the reaction CH3OH* → CH3O* + H* on Ir(211) precovered with 12.8 F per nm², 1.09 nm² cell
functional: harmonic transition-state theory on RPBE//rev-vdW-DF2
remark: the barrier may be far too high, as the path may not begin at the reactant's lowest pose
200 °C forward rate constant, log10(k/s⁻¹): -9.9
300 °C forward rate constant, log10(k/s⁻¹): -5.9
400 °C forward rate constant, log10(k/s⁻¹): -3.1

baddeleyite-type (P21/c) ZrO2 with Ca substituting 3.12% of the cations, dopant-compensating vacancies on 1.56% of the O sites and additional uncompensated vacancies on 3.12% of the O sites, fully relaxed Zr31CaO61 supercell, one special quasi-random structure
functional: r2SCAN+rVV10
remark: not checked against measurements; a structure wasn't relaxed in its final electronic state; sensitive to the k-mesh or electronic state
energy relative to the polar orthorhombic Pca2_1 phase: -26.7 meV per formula unit

a-HfO2 (6.7 F/nm²), F atom (bonded to Hf of the surface) of intact adsorbed F2, surface coverage 0.84 nm⁻²
functional: r2SCAN+rVV10
remark: one small patch, and a learned potential made the glass; the surface is metastable, as it has a lower form; partly dissociated, with a bond stretched by over 18%; at best metastable, as a reacted form is lower
adsorbate–surface F–Hf bond length: 2.25 angstrom
height above the topmost non-hydrogen atom of the adsorbate-free surface: -1.6 angstrom

pristine α-Al2O3(0001), etch step CH3Cl(g) → CH3 (on 1 O) + Cl (on 1 Al), with the surface's O-Al and O-Al formed (CH3Cl breaking its C-Cl bond), 1.37 nm² slab cell
functional: r2SCAN+rVV10
chlorine-carbon distance in the transition-state geometry, for the bond that breaks: 2.37 angstrom
lower bound on the imaginary-mode wavenumber of the transition state: 480 1/cm

amorphous indium gallium zinc oxide with an atomic ratio of In:Ga:Zn = 1:3:6, O atom (bonded to 1 Ga and 3 Zn; 3.55 Å from the defect) at an O vacancy holding two H (charge +2; as one H on metal and a hydroxyl; the missing O was bonded to 4 Zn; nearest metals Zn at 1.8 Å, Zn at 2.1 Å, Zn at 2.7 Å, Zn at 2.9 Å and Ga at 3.5 Å)
functional: r2SCAN
remark: not checked against measurements; a learned potential made the glass; without the cell's charged background, about 0.2 eV higher per unit of positive charge; with the core hole its sign may differ
O 1s BE shift (initial state only) vs. mean O BE of the defect-free film: 0.57 eV
initial-state O 1s core-level binding energy shift relative to the same atom in the defect-free structure: -0.17 eV

reaction Pt(CH3)2(CO)2* → Pt(CH3)(CO)2* + CH3* on Si-terminated PtSi(011) (axes b < a < c) precovered with 5.7 I per nm², slab cell with a surface area of 1.58 nm²
functional: RPBE//rev-vdW-DF2
remark: the surface itself rearranges; the layer rearranges into a higher form than its reference, and a lower one may exist; the reactant is unbound in this method, so this means little
activation energy from the adsorbed reactant: 3.41 eV

wurtzite ZnO in P63mc, N on O's site next to interstitial Li, charge +1, spin 1/2, about Cs symmetry, nucleus: N with 4 Zn at 1.96 to 2.18 Å, part of the defect and with the most spin
functional: HSE06
isotropic ¹⁴N hfcc: 21.7 MHz
¹⁴N dipolar HFCC A_dip (A∥ = A_iso + 2A_dip): 33.3 MHz
¹⁴N nuclear quadrupole coupling constant: 5.74 MHz
asymmetry parameter η: 0.06
local spin population from Voronoi analysis: 0.735 electrons
spin-up minus spin-down s occupation in the atom's PAW sphere: 0.017 electrons

hydroxylated hexagonal La2O3(0001) surface with 10.0 OH/nm², reaction O-H* + Zr(NEtMe)4 → O-Zr(NEtMe)3* + HNEtMe (first ligand exchange), in-plane supercell area 1.20 nm²
functional: HSE06-D3(BJ)//r2SCAN+rVV10
remark: not checked against measurements; includes a rearrangement after desorption
E_des (product): -0.22 eV

amorphous SiO2 on amorphous InGaZnO4, In atom (bonded to 5 O at 2.00 to 2.47 Å and 1 S at 2.60 Å; bonded to the added S; 0.3 Å into the amorphous SiO2 from the interface) at an O vacancy with added S (charge 0; 0.7 Å into the amorphous InGaZnO4 from the interface) in a stack
functional: HSE06 ΔSCF
remark: atoms' shifts narrowly missed their lab check; one small model of the interface; includes this model's interface dipole
indium 3d binding energy minus its average over the interior of the amorphous InGaZnO4 lacking the defect: 0.01 eV

gaseous ScCl2(NiPr2)⁺, doublet, cation of: dichloro(diisopropylamido)scandium
functional: ωB97X-D3(BJ)
Sc–Cl distance (center to ligand): 2.244 angstrom
Sc–N distance: 2.138 angstrom
Cl–Sc–Cl angle: 131 degrees
angle between the Sc–Cl and Sc–N bonds: 115 degrees

amorphous Ga-Zn oxide (Ga:Zn = 1:1), O atom (bonded to 1 Ga and 2 Zn at 1.82 to 1.95 Å) (the lower in coupling of 2 such), defect-free, quenched sample 6
functional: LAK on r2SCAN geometries
remark: such values missed their lab check; a learned potential made the glass
C_Q(¹⁷O): 5.21 MHz

single Sr atom on freestanding monolayer 1H-MoSe2 with one Mo and three adjacent Se atoms removed from the upper face, at its most stable site
functional: r2SCAN+rVV10
z − z_mid, with z_mid the mid-plane of the sheet: 1.05 angstrom
q_Bader(Sr): 1.45 e
μ_Sr (Hirshfeld): 0.00 Bohr magnetons
total spin moment M_tot: 0.0 Bohr magnetons
r_min(Sr–Se): 3.13 angstrom
r_min(Sr–Mo): 3.55 angstrom

SiH3Cl on Ru/Si-terminated RuSi(110) (CsCl type) with 14.4 Si/nm² precoverage, slab cell with a surface area of 0.97 nm²
functional: rev-vdW-DF2
q_ads (Bader): -0.04 e
adsorption-induced work function change: -0.06 eV
ω_max of the adsorbate (harmonic): 2189 1/cm

a Si dangling bond (backed by three Si) with added NH2 near the interface of Si2N2O on Si(001), 1.0 Å into the Si from interface 2
functional: r2SCAN
remark: one site in one model; shallow levels aren't counted; a lower structure may be missing; the passivant also bonds to other atoms; its depth differs with its charge
stable defect charge state q from VBM to CBM of Si: 0.00 e

Si atom at the Mo/Ta coincidence interface with Mo(110) ∥ bcc Ta(110), on the most compressed Mo site, 1 solute/0.63 nm², 9:8 surface cells, twisted by 19.5°, Ta strained by 1.1% and 1.1% in plane
functional: r2SCAN
remark: not checked against measurements; an idealized interface, with no sites tried inside the Ta; an atom of the conductor has entered the other material
segregation energy relative to a substitutional site in bulk Mo (negative = favorable segregation): -0.01 eV

low-cristobalite SiO2 (101) facet terminated by single silanols at 4.9/nm², C atom (bonded to 3 H and C; 1.4 Å above the adsorbate-free surface's top heavy atom) of intact adsorbed AlEt2Cl, surface coverage 0.61 nm⁻²
functional: r2SCAN on r2SCAN+rVV10 geometries
atoms-in-molecules (AIM) charge on C in the ground state: -0.01 e
net Bader charge of the core-ionized carbon atom, core-hole charge included: -1.09 e
core-hole-induced increase in the adsorbate's Bader electron count (overestimates CT): 0.06

Al(CH3) adsorption on CoAl(110) terminated by both Al and Co, bearing 7.7 preadsorbed Al(CH3) per nm², slab cell with a surface area of 0.91 nm²
functional: rev-vdW-DF2
q_ads (Bader): 0.98 e
adsorption-induced work function change: -0.01 eV
ω_max of the adsorbate (harmonic): 3060 1/cm

HfZrO4 in P-1, interstitial K, an ordered alloy, with the pure elements as reservoirs
functional: HSE06
remark: a lower state may be missing; not checked against measurements
formation energy (E_F = E_g/2): 4.32 eV
most stable charge state with the Fermi level at midgap: 1 e
formation energy at the VBM for charge state +1: 1.59 eV
formation energy at the VBM for charge state 0: 6.43 eV

amorphous indium gallium zinc oxide with an atomic ratio of In:Ga:Zn = 2:1:3, Ga atom (bonded to 5 O; to 4 O without the defect; 3.85 Å from the defect) at interstitial H (charge -1; as H on metal; nearest metals Zn at 1.7 Å, Zn at 1.9 Å, Zn at 2.5 Å, Zn at 2.8 Å and Zn at 3.1 Å)
functional: r2SCAN
remark: such values missed their lab check; a learned potential made the glass; usually not the lowest form at this charge; includes a lasting rearrangement of the glass
quadrupole interaction constant C_Q of the ⁷¹Ga nucleus: -7.6 MHz
electric field gradient asymmetry parameter: 0.25

hydroxylated monoclinic ZrO2(-111), with 4.5 bridging OH per nm², adsorbed product of the step O-H* + Ta(NtBu)(NEt2)3 → O-Ta(NtBu)(NEt2)2* + HNEt2, coverage 0.75 per nm²
functional: r2SCAN on r2SCAN+rVV10 geometries
remark: the product may have lower forms
change in the vacuum energy level from the adsorbate-free to the adsorbate-covered surface: -0.41 eV

otherwise H-covered 2×1 surface of diamond(001), reaction C2H2(g) → C2H2* (addition to dangling bonds; one C atom bonds to the bare site) at a bare C atom, C-H at a neighbouring site, 1.01 nm² periodic surface cell
functional: HSE06-D3(BJ)//r2SCAN+rVV10
remark: r2SCAN+rVV10 missed its lab check on barriers
activation energy from the adsorbed state: 0.28 eV
saddle-point energy relative to the separated reactants: 0.03 eV
reverse activation energy: 1.59 eV

non-crystalline In-Ga oxide of metal composition In:Ga = 1:2, O atom (bonded to 3 Ga at 1.85 to 2.02 Å), defect-free, melt-quenched sample 5
functional: LAK on r2SCAN geometries
remark: such values missed their lab check; a learned potential made the glass
C_Q(¹⁷O): 4.83 MHz

vacuum-separated Hf0.5Zr0.5O2 (111) slab containing 6 cation planes and constructed from the non-centrosymmetric orthorhombic structure (space group Pca2_1), polar axis c, Hf and Zr in alternate planes, with 1 × (OH⁻ added on the positive face and H⁺ added on the negative face), doped with 1 La for Hf and 1 interstitial H per 45 Å² cell, dopants in the outermost cation layer at the polarization's negative face
functional: LDA on r2SCAN+rVV10 geometries
remark: not checked against measurements
solution energy relative to hexagonal La2O3, H2O and monoclinic HfO2: -2.080 eV per La

4H-CSi, B–F complex (B_C–F_i), 4H polytype, charge -1, spin 1/2, on the quasi-cubic site of C, about Cs symmetry, nucleus: B with 4 Si at 1.91 to 2.03 Å and 1 F at 2.14 Å, part of the defect and with the most spin
functional: r2SCAN on HSE06 geometries
remark: this charge is never the stable one; in a test radical the isotropic part was over 25% off the all-electron value
isotropic ¹¹B hyperfine coupling constant: 60.6 MHz
dipolar hyperfine coupling T of ¹¹B (A∥ = a_iso + 2T): 30.7 MHz

CH2NC/RuAl(110) with mixed Al/Ru termination
functional: rev-vdW-DF2
q_ads (Bader): -0.54 e
ΔΦ_ads at an area of 1.01 nm² per adsorbate: -0.50 eV
ω_max of the adsorbate (harmonic): 3088 1/cm

a-SiC:H with 42 at.% H (modeled as Si40C44H60), reaction Si-Si + CH3OH → Si-OCH3 + H-Si of one molecule with one Si-Si bond, scissile homonuclear Si–Si bond of 2.39 Å, picked for low TS energy, attacked Si bound to 2 C and 2 Si, leaving Si bound to 1 H, 2 C and 1 Si at angles of 98°, 116° and 116° to the bond
functional: transition-state theory on r2SCAN+rVV10
remark: not checked against measurements; the glass is a bond-switching model; may be several orders of magnitude too high; no tunnelling or back reaction
base-10 logarithm of the unimolecular rate constant in s⁻¹ for reaction of the pre-reactive complex at 25 °C: -11.4
decadic logarithm of the rate in s⁻¹, normalised per bond, with the dissolved molecules in equilibrium with 1 bar of gas at 25 °C: -24.5

CH3 adsorbed on Ni-terminated δ-Ni2Si(100) (axes b < a < c) precovered with 7.6 CH3 per nm², slab cell with a surface area of 1.05 nm²
functional: r2SCAN+rVV10//rev-vdW-DF2
remark: the same calculation in rev-vdW-DF2 missed its lab check on clean surfaces; the layer rearranges into a higher form than its reference, and a lower one may exist; the search may have missed a lower arrangement of the layer
adsorption energy E_ads (negative = bound): -0.84 eV
change in E_ads with respect to the pristine surface (positive = less strongly bound): 1.31 eV

N3Ta4 in #139, Cd interstitial, vacancy-ordered rock-salt structure
functional: PBEsol on r2SCAN geometries
remark: not checked against measurements
E_sol(Cd) vs. bulk Cd: 7.82 eV

non-crystalline In-Zn oxide of metal composition In:Zn = 2:1, O atom (bonded to 2 In and 2 Zn; 3.63 Å from the defect) at interstitial H (charge +1; as a hydroxyl; nearest metals Zn at 2.4 Å, In at 2.6 Å, In at 2.8 Å, In at 2.9 Å and In at 3.0 Å)
functional: HSE06 on r2SCAN geometries
remark: such values missed their lab check; a learned potential made the glass; the structure isn't a minimum in HSE06
C_Q(¹⁷O): 1.87 MHz

wurtzite AlN in P63mc, interstitial O, neutral
functional: r2SCAN + T-matrix
remark: not checked against measurements
f_res,min from the phonon scattering phase shifts, sharp or broad resonance: 5.0 THz

rutile O2Sn, Sn vacancy, M_tot = 1 μ_B at q = -3, M_tot = 0 μ_B at q = -4
functional: HSE06
remark: an unsure charge correction
(-3/-4) transition level above the valence band: 2.44 eV
(-3/-4) transition level below the conduction band: 0.42 eV

AlSc in #221, Cr diffusion by exchange with a vacancy, substituting for Sc, as a complex with a vacant Sc site
functional: r2SCAN
remark: this method missed its lab check; the whole cell distorts, so it may depend on the cell's size; an upper bound
E_a for diffusion at constant c_v: 1.56 eV